Computed values

Crystal	Symmetry	System	Functional	Remark	Peak relaxation-time-normalized power factor at 300 K [×10¹⁰ W/(m K² s)]	Peak relaxation-time-normalized power factor at 600 K [×10¹⁰ W/(m K² s)]	Peak relaxation-time-normalized power factor at 900 K [×10¹⁰ W/(m K² s)]
orthorhombic HfAlCuS4	#74	hole carriers	r2SCAN+SOC	The undoped crystal's own electrons and holes change the coefficient by 10 μV/K or more up to 10¹⁹ per cm³ at 600 K and up to 10²⁰ at 900 K, and the second set's often at heavier doping and lower temperature too. Those values, of which some even have their sign reversed, hang on the gap, and on giving electrons and holes the same relaxation time. r2SCAN usually makes a gap too narrow. HSE06 gives these bands a gap of 1.08 eV	16	36	51